Computed values

FeSb2Se4 [R-3m], (0001) surface by r2SCAN+rVV10 → specific surface energy 0.1 J m-2
YAlSe3 [#14], (22-1) slab by r2SCAN+rVV10 → specific surface energy 0.5 J m-2
Y(SeH)2Br [#11], (201) slab by r²SCAN → specific surface energy 0.1 J m-2
MnGa2 [#2], (100) slab by r²SCAN → specific surface energy 1.0 J m-2